First-principles data

Crystal; Symmetry; System; Functional; Remark; Result
bare monoclinic HfO2(001); -; ordered monolayer of the phosphonic acid C6H2F5O3P (R-PO(OH)2 → RPO3H* + H*, R = pentafluorophenyl, H* on a surface anion); optB88-vdW on rev-vdW-DF2 geometries; "not checked against measurements; the surface may rebuild to a lower form; a small difference, which magnifies errors; at one density or more, protons moved, so the layer isn't quite the equation's product; at one density or more, includes a rearrangement of the surface"; differential reaction energy per molecule from 2.53 to 3.79 molecules/nm² (negative = favorable) -2.9 eV
the gas-phase dissociative electron attachment e⁻ + InCl2(hfac) → InCl(hfac)⁻ + Cl; -; hfac: hexafluoroacetylacetonato; B2GP-PLYP-D3(BJ)//ωB97X-D3(BJ); not checked against measurements; reaction threshold energy from thermochemistry at 0 K 0.23 eV
a-In-Zn-O (cation ratio In:Zn = 5:1); -; O atom (bonded to 3 In and 1 Zn at 2.11 to 2.19 Å), defect-free, melt-quenched sample 3; HSE06 on r²SCAN geometries; "such values missed their lab check; a learned potential made the glass"; ¹⁷O quadrupole coupling constant (C_Q) -1.19 MHz
rearranged form of amorphous Si3N4 with F and NH; -; one impact of a neutral 50 eV Ar atom, incident at 30° from the normal, on a line that passes 1.59 Å from H 1.0 Å below the top and 1.66 Å from N 1.8 Å below the top, slab at 0 K, depths below the host's highest atom, negative above it; r²SCAN molecular dynamics; "one trajectory, not a mean; a learned potential made the glass"; "E_kin,proj(t = 0.8 fs) 50.03 eV; E_kin,proj(t = 5 fs) 49.99 eV; E_kin,proj(t = 9.2 fs) 49.50 eV; E_kin,proj(t = 13.4 fs) 47.56 eV; E_kin,proj(t = 17.8 fs) 43.56 eV; E_kin,proj(t = 22.4 fs) 37.79 eV"
amorphous In-Ga-Zn-O (In:Ga:Zn = 1:2:1); -; "Ga atom (bonded to 4 O; 3.65 Å from the defect) at an O vacancy (charge +2; the missing O was bonded to 2 Ga and 1 Zn; nearest metals Ga at 1.9 Å, Zn at 2.3 Å, Ga at 2.6 Å, Zn at 3.2 Å and Zn at 3.2 Å)"; LAK on r²SCAN geometries; "such values missed their lab check; a learned potential made the glass"; quadrupole interaction constant C_Q of the ⁷¹Ga nucleus 35.3 MHz
reaction Pt(CH3)3(Cp)* → Pt(CH2)(CH3)2(Cp)* + H* on Si-terminated PtSi(011) (axes b < a < c) precovered with 5.7 Cl per nm²; -; supercell area of 1.58 nm²; harmonic transition-state theory on RPBE//rev-vdW-DF2; "the surface itself rearranges; the layer rearranges into a higher form than its reference, and a lower one may exist; may be too fast, as any rise to the separated fragments isn't counted"; base-10 logarithm of the reaction probability per incident gas molecule at 300 °C, if not blocked by the layer -42.5
MoO2Cl–Cl bond-breaking step MoO2Cl2* → MoO2Cl* + Cl* on Si-terminated Mo3Si(110) with 3.7 N(CH3)2 nm⁻² preadsorbed; -; supercell area of 1.35 nm²; rev-vdW-DF2; "this method missed its lab check on clean surfaces' barriers; the layer rearranges into a higher form than its reference, and a lower one may exist; the search may have missed a lower arrangement of the layer"; "forward barrier Ea,fwd, referenced to the adsorbed reactant 0.62 eV; transition-state energy referenced to the vapor-phase reactant -1.91 eV; ΔEa,app (covered − clean), with gas-phase reference states 0.76 eV"
reaction Mo(CH2CHCH2)Cp(CO)2* → MoCp(CO)2* + CH2CHCH2* on Mo(111); -; -; RPBE//rev-vdW-DF2; the barrier may be far too high, as the path may not begin at the reactant's lowest pose; forward barrier Ea,fwd, referenced to the adsorbed reactant 1.05 eV
aqueous Sn-O scission with H3PO4 as the etching species (Sn(OH)2F-OSn(OH)3 cluster for SnO2); -; plus 3 explicit H2O, etchant conc. 1 M, route beginning with attachment of the incoming group to the metal; LC-ωPBE-D3(BJ)/SMD//B3LYP-D4; "this method missed its lab check; includes the metal's uptake of water; the metal may hold too few waters; forms with a further bridge, which can be much lower, were left out"; "Gibbs free energy of the reactant complex relative to the separated reactants at 25 °C -96.1 kJ/mol; Gibbs free energy difference ΔG at 25 °C of transition state 1 (Sn-O formation accompanied by H transfer) with respect to the sum of the isolated reactants -87.2 kJ/mol; ΔG of the intermediate vs. separated reactants (bond intact, new ligand other than H2O on the metal, 25 °C) -136.5 kJ/mol; product-complex free energy at 25 °C, referenced to the free reactants -104.3 kJ/mol"
monoclinic zirconia; -; complex formed by substitutional silicon on the zirconium site and a native oxygen interstitial, charge -2, at a 3-fold site of O, C1 symmetry, atom: the defect's O, with 3 Zr and 2 O as neighbours; r²SCAN; -; "largest principal self-force constant with all other atoms frozen 19.3 eV/Å²; middle eigenvalue of the on-site force-constant matrix with all other atoms held fixed 14.5 eV/Å²; on-site IFC (softest axis, other atoms fixed) 6.56 eV/Å²"
the aqueous cleavage of the Si-O bond of Si(OH)3-OGa(OH)2(H2O) (a cluster model of a silicate of Ga) by F⁻; -; 3 further explicit waters, etchant at 1 mol/L, associative path; PBE0-D3(BJ)/SMD//B3LYP-D4; "this method missed its lab check; the change with temperature is unreliable; a lower path may exist; the metal has fewer neighbors than in many solids, so may react far more easily than its film; the metal may hold too few waters; forms with a further bridge, which can be much lower, were left out"; log10 of the Eyring rate constant per bond (s⁻¹) at 80 °C and 1 M etchant 2.5
a shorted capacitor of polar (Pca21) Hf0.5Zr0.5O2 (001) between NbN(001) electrodes; -; 8 cation planes thick, ordered alloy, rock-salt NbN strained to fit the film, abrupt single-domain model, polarization counted from cubic fluorite; TASK on r²SCAN+rVV10 geometries; "not checked against measurements; the electrode is strained by up to 6.6%; the film became distorted at an interface"; out-of-plane electric field in the film (negative when opposite to the polarization) -7.0 MV/cm
a-Ga-Zn-O (cation ratio Ga:Zn = 5:1); -; "O atom (neighbours Ga at 1.78 Å (which has 4 O), Ga at 1.79 Å (5 O); 2.93 Å from the defect) at an O vacancy (charge 0; the missing O was bonded to 3 Ga; nearest metals Ga at 1.4 Å, Ga at 1.5 Å, Ga at 2.1 Å, Ga at 3.2 Å and Ga at 3.3 Å)"; r²SCAN with a full core hole; "such values missed their lab check; a learned potential made the glass"; "O K-edge absorption onset shift relative to the same atom without the defect -1.50 eV; change in oxygen K-edge X-ray absorption centroid energy from that of the same atom without the defect -0.19 eV"
bare Ir(111) surface; -; etch step CH3Cl(g) → CH3 (on 1 Ir) + Cl (on 3 Ir) (CH3Cl breaking its C-Cl bond), 1.02 nm² supercell; r²SCAN+rVV10; "not checked against measurements; a lower path may exist"; "activation energy from the adsorbed state 1.27 eV; transition-state energy vs. reactants at infinite separation 0.58 eV; reverse barrier 2.23 eV; effective barrier, defined as the largest rise from any state to a later state 1.27 eV"
amorphous In-Ga-Zn-O (In:Ga:Zn = 5:1:3); -; "In atom (neighbours O at 2.06, 2.09, 2.15 and 2.19 Å; H at 1.84 Å; nearest metal Zn at 3.15 Å; 1.84 Å from the defect) at an O vacancy holding two H (charge 0; as two H on metals; the missing O was bonded to 2 In and 2 Zn; nearest metals In at 2.1 Å, Zn at 2.3 Å, In at 2.4 Å, Zn at 2.6 Å and Zn at 3.7 Å)"; LAK ΔSCF on r²SCAN geometries; "not checked against measurements; a learned potential made the glass"; ΔEB(In 3d) with respect to the pristine-film In average -0.16 eV
a-In-Zn-O (cation ratio In:Zn = 1:2); -; Zn atom (bonded to 4 O at 1.96 to 2.01 Å) (the higher in coupling of 2 such), defect-free, melt-quenched sample 6; r²SCAN; "such values missed their lab check; a learned potential made the glass"; "⁶⁷Zn C_Q 32.9 MHz; EFG asymmetry parameter η 0.13"
argutite (germanium dioxide); -; substitutional zinc on the germanium site, charge +1, spin 3/2, about C2h symmetry, nucleus: O with 2 Ge at 1.84 to 1.89 Å and 1 Zn at 1.95 Å, 2.53 Å from the atom with the most spin, mean of 2 alike; r²SCAN on HSE06 geometries; -; "eQV_zz/h at the ¹⁷O nucleus 8.54 MHz; net spin within the atom's Voronoi cell 0.207 electrons"
hydroxylated (0001) surface of α-Al2O3 with OH coverages of 5.1 nm⁻² (terminal) and 5.1 nm⁻² (bridging); -; O atom (bonded to C, and to Al of the surface) of intact adsorbed acetylacetone (enol), at a coverage of 0.73/nm²; r²SCAN+rVV10; a bond of the surface opens; "oxygen–carbon bond length 1.26 Å; oxygen–aluminum bond distance to the surface 1.85 Å; vertical offset Δz from the highest non-H atom of the pre-adsorption surface 0.0 Å"
breaking of the Si–N bond by two molecules of aqueous HF in a Si(OH)3-NHSi(OH)3 cluster representing silicon nitride; -; reactants plus 3 explicit H2O, preformed etchant complex conc. 1 M, associative mechanism; ωB97M-V/SMD//B3LYP-D4; "this method missed its lab check; ωB97M-V's Si-N barriers are far below those from measured etch rates"; "Gibbs free energy barrier at 25 °C (largest rise from the reactants or any preceding minimum) 35.8 kJ/mol; log₁₀(k_TST/s⁻¹) per bond (25 °C, [preassociated etchant] = 1 M) 6.5"
gas-phase protolysis Pt(CH3)2Cp(OH) + H2O → Pt(CH3)Cp(OH)2 + CH4; -; -; PBE0-D3(BJ)//ωB97X-D3(BJ); the same calculation in ωB97M-V missed its lab check on transition metals' reaction enthalpies; enthalpy change from reactants to products at 298 K 32.0 kJ/mol
a 5-layer stack of MoSe2 in AbA BcB AbA BcB CaC stacking; -; sites lettered from the bottom, anions in capitals; optB86b-vdW; "not checked against measurements; sensitive to the choice of valence shells"; "perpendicular separation of neighbouring atomic planes across the gap between layers 1 and 2 from the bottom 3.167 Å; perpendicular separation of neighbouring atomic planes across the gap between layers 2 and 3 from the bottom 3.169 Å; perpendicular separation of neighbouring atomic planes across the gap between layers 3 and 4 from the bottom 3.169 Å; perpendicular separation of neighbouring atomic planes across the gap between layers 4 and 5 from the bottom 3.168 Å"
Zn4SeS3; P-43m; substitutional lanthanum on the zinc site, alloy with an ordered atomic arrangement; HSE06; -; "nearest-neighbour La–S distance, charge state +1 2.69 Å; La displacement from the ideal lattice site, charge state +1 0.42 Å"
zinc-blende SiGe; -; substitutional technetium on the silicon site, an ordered alloy, charge 0, spin 1/2, about D2d symmetry, nucleus: Si with 4 Ge at 2.40 Å, 7.85 Å from the atom with the most spin, mean of 8 alike; PBEsol on HSE06 geometries; "another electronic state than HSE06's; not a gapped ground state in this method"; net spin within the atom's Voronoi cell 0.003 electrons
uncovered AlN (10-10) crystal face; -; "etch step (*F)(*NH)AlF2 → the surface without it + AlF3(g) (AlF3 leaving; once the site has reacted with 3 HF), cell area 0.93 nm²"; rev-vdW-DF2//r²SCAN+rVV10; "not checked against measurements; a higher saddle may lie on the way; it's only for a move to another site; the saddle may be that of another motion"; "activation energy relative to an intermediate 0.19 eV; reverse barrier from the adsorbed products 0.19 eV; overall Ea (max. rise from any state to a later one, incl. desorption) 3.72 eV"
cubic yttrium oxide; -; complex formed by substitutional fluorine on the oxygen site and substitutional nitrogen on the oxygen site, charge -1, spin 1/2, about C1 symmetry, nucleus: N with 4 Y at 2.22 to 2.29 Å, part of the defect, 4.83 Å from the atom with the most spin; HSE06; this charge is never the stable one; "¹⁴N isotropic hyperfine coupling constant 0.20 MHz; nitrogen-14 anisotropic hyperfine parameter (A∥ − a)/2 0.04 MHz; quadrupolar coupling constant CQ for nitrogen-14 -0.57 MHz; EFG asymmetry parameter η 0.82; net spin within the atom's Voronoi cell 0.000 electrons"
amorphous In-Ga-Zn oxide (In:Ga:Zn = 1:3:2); -; "O atom (bonded to 1 In and 3 Zn; to 1 In and 2 Zn without the defect; 3.41 Å from the defect) at an O vacancy (charge 0; the missing O was bonded to 1 In, 2 Ga and 1 Zn; nearest metals In at 1.6 Å, Ga at 2.0 Å, Zn at 2.1 Å, Ga at 2.2 Å and Zn at 3.6 Å)"; r²SCAN; "not checked against measurements; a learned potential made the glass; with the core hole its sign may differ"; "ΔEB(O 1s, initial state) with respect to the pristine-film O average 0.05 eV; O 1s binding energy shift in the initial-state approximation, relative to the same atom without the defect -0.04 eV"
PbZrO3 (lead zirconate); Pbam; substitutional iron on the lead site, Wyckoff site 4g, coordinated by 4 O atoms, average bond length 2.50 Å, chemical potentials set to those of the pure elements; rev-vdW-DF2 with HSE06 band edges; not checked against measurements; "defect formation enthalpy with the Fermi energy at midgap 1.49 eV; preferred defect charge q with the electron chemical potential at mid-gap 1 e"
the reaction NbI5* → NbI4* + I* on Si-terminated NbSi2(10-12) precovered with 7.8 Cl per nm²; -; 1.53 nm² cell; optB88-vdW//rev-vdW-DF2; "the same calculation in rev-vdW-DF2 missed its lab check on clean surfaces' barriers; the layer has a lower arrangement that the search missed; the surface itself rearranges; counts from the reactant's rearranged layer; the top may be too high, as its layer is in a higher form than the reactant's; any barrier to entering the layer is left out; no saddle, as the path falls straight to the products"; Ea,app along the proposed path (gas-phase reactant as reference) -0.75 eV
vacant Ga site near the interface of pseudomorphic Al0.25Ga0.75N on GaN(0001); -; 1.0 Å into the GaN from interface 1 (Ga-face (0001) GaN against Al0.25Ga0.75N), site bonded to 4 N; r²SCAN; "one site in one model; one charge is only metastable; the defect moves or rebonds away from this site; a broken-symmetry spin state; the same calculation in HSE06 missed its lab check"; trap energy ET − EV for the +2/+1 transition, with respect to the GaN valence band -0.14 eV
amorphous In-Ga-Zn-O (In:Ga:Zn = 1:1:4); -; "Ga atom (bonded to 4 O; 3.16 Å from the defect) at an O vacancy holding one H (charge +1; as H on metal; the missing O was bonded to 1 In, 1 Ga and 2 Zn; nearest metals Ga at 1.8 Å, Zn at 2.0 Å, In at 2.5 Å, Zn at 2.6 Å and Ga at 3.2 Å)"; HSE06 on r²SCAN geometries; "such values missed their lab check; a learned potential made the glass"; quadrupole interaction constant C_Q of the ⁷¹Ga nucleus -9.2 MHz
hexagonal La2O3; P-3m1; Hf on La's site next to Sr on La's site, charge +1, spin 1/2, about C1 symmetry, nucleus: La with 7 O at 2.34 to 2.77 Å, 2.67 Å from the atom with the most spin; DD-PBE0 on HSE06 geometries; "a lower, rearranged state exists; the isotropic part lacks core polarization"; "isotropic hyperfine constant a_iso of ¹³⁹La -13.8 MHz; anisotropic HF constant b of ¹³⁹La (defined by A∥ = a + 2b) 1.53 MHz"
clean rutile SnO2 (110) surface; -; ordered monolayer of the carboxylic acid C7H6O2 (R-COOH → RCOO* + H*, R = phenyl, H* on a surface anion), packing density 4.66 molecules/nm², 2 per supercell; optB88-vdW on rev-vdW-DF2 geometries; "this kind of calculation missed its lab check; sensitive to the slab's thickness; such changes were mostly too negative"; work function shift relative to the uncoated surface, from the vacuum potential step in the absence of band bending -1.94 eV